Crystal; Symmetry; System; Theory; Remark; Result
product complex of the gas-phase ligand exchange Sb(N(CH3)2)3 + SiH2Cl2 → Sb(N(CH3)2)2Cl + SiH2ClN(CH3)2; -; singlet; ωB97X-D3(BJ); -; "entropy change from the isolated reactants at 298 K and 1 bar -160.8 J/(mol K); Hirshfeld charge of the first reactant fragment 0.18 e"
Mg at the Mo(110)/TiN(111) coincidence interface with N-terminated TiN; -; one solute atom per 0.98 nm², matched at 14:13 surface cells, rotated by 0.8°, TiN strained by 0.2% and -2.7%; DFT (PBEsol); "not checked against measurements; an idealized interface, with no sites tried inside the TiN"; E_seg,min (from a bulk Mo substitutional site, negative if bound) -0.83 eV
a-InGaZnO4 dosed with 0.9 HBr per nm², starting from the bare surface; -; recoil ejection of Br from the surface, kick along the outward normal to the Br atom, which has 2 Br-Zn bonds to the surface and is outermost, 1.16 nm² cell at 0 K; PBEsol on r2SCAN geometries; "not checked against measurements; not converged with the k-mesh; a learned potential made the glass"; rigid dissociation energy for loss of neutral Br (no atoms relaxed) 4.14 eV
reaction WCl5(g) + 5/2 CH3CH2OH(g) → W(s) + 5/2 CH3CHO(g) + 5 HCl(g); -; -; ωB97M(2) with measured sublimation enthalpies; the same calculation in ωB97M-V missed its lab check; reaction enthalpy ΔH at T = 298 K 2.10 eV
zircon-type HfSiO4; -; copper dopant on a hafnium site (CuHf), charge -2, spin 1/2, about C2v symmetry, nucleus: O with 1 Si at 1.61 Å, 1 Cu at 2.11 Å and 1 Hf at 2.17 Å, 2.11 Å from the atom with the most spin, mean of 2 alike; r2SCAN on HSE06 geometries; the sign means little, as η is near 1; CQ(¹⁷O) 3.10 MHz
clean (111)-oriented copper surface; -; one impact of a neutral 50 eV Ar atom, incident along the normal, on a line that passes 1.39 Å from Cu at the top and 1.43 Å from Cu at the top, slab at 0 K, depths below the host's highest atom, negative above it; r2SCAN molecular dynamics; one trajectory, not a mean; "slab kinetic energy at 204.4 fs 9.90 eV; slab kinetic energy at 665.7 fs 5.62 eV"
MgO; -; technetium dopant on a magnesium site (TcMg), net spin 2 μB at charge +1 and 1 μB at charge 0; HISS; such values missed their lab check; "vertical emission energy for recombination of a conduction band electron with the defect in charge state +1 1.82 eV; vertical photoionization energy for electron emission from charge state 0 4.37 eV; vertical emission energy for radiative hole capture at charge state 0 3.44 eV; vertical absorption energy for exciting a valence band electron to the defect at charge +1 5.99 eV"
ordered Mg0.125Zn0.875Se; F-43m, cubic; cadmium dopant on a magnesium site (CdMg), an ordered alloy; r2SCAN meta-GGA; -; "nearest-neighbour Cd–Se distance, charge state 0 2.63 Å; off-centre displacement of the Cd atom at charge 0 0.02 Å"
OH-terminated α-cristobalite SiO2(101) with 4.9 single Si-OH groups per nm²; -; "band of the torsion of OH bonded to Si (mixed with the bend of MoH bonded to two N and O; the 2nd highest in wavenumber of 3 such; one mode per cell) at the reacting site after the step O-Mo(NMe2)3* → O-MoH(NMe2)2* + MeN=CH2 (earlier: Mo(NMe2)4 binds at O-H and loses NMe2 as HNMe2), 1.6 nm² cell"; DFT (PBEsol); "not checked against measurements; the product may have lower forms"; out-of-plane IR intensity per cell 0.0 km/mol
polar orthorhombic HfO2; Pca21, orthorhombic; zirconium dopant on a hafnium site complexed with a zirconium dopant on a hafnium site (ZrHf–ZrHf), charge -1, spin 1/2, about C1 symmetry, nucleus: Hf with 7 O at 2.06 to 2.23 Å, 3.51 Å from the atom with the most spin; r2SCAN on HSE06 geometries; "hardly checked against measurements for such a metal; the electron may be partly the host's own; the isotropic part lacks core polarization"; "isotropic hyperfine coupling constant of ¹⁷⁷Hf 25.1 MHz; dipolar ¹⁷⁷Hf hyperfine coupling constant T (A∥ = a_iso + 2T) -0.69 MHz"
Si DB with Si_2O backbonding near the SiO2/Si(001) interface; -; 1.2 Å into the Si from interface 1, total charge 0, reaction: Si• + H2 → Si-H + H; RPBE; "one path at one site in one model; the same calculation in HSE06 missed its lab check"; reaction energy from isolated reactants to isolated products 1.11 eV
N on Si's site near the interface of pseudomorphic Si0.75Ge0.25 on Si(001); -; 0.3 Å into the Si from interface 1, at a site bonded to 4 Si; HISS; "one site in one model; the same calculation in HSE06 missed its lab check"; "energy of the +1/0 transition level relative to the valence-band edge of Si0.75Ge0.25 0.15 eV; energy of the 0/-1 transition level relative to the valence-band edge of Si0.75Ge0.25 0.91 eV"